DFT results

fcc Ir(110) with a flat, clean surface (primitive surface cell) was studied in r²SCAN, where its percentage change in the first interlayer spacing on relaxation equals -13.3 %.
Within r²SCAN, Al-terminated CsCl-type NiAl(100) with a flat, clean surface (primitive surface cell) is found to have a percentage change in the first interlayer spacing on relaxation of -7.9 %.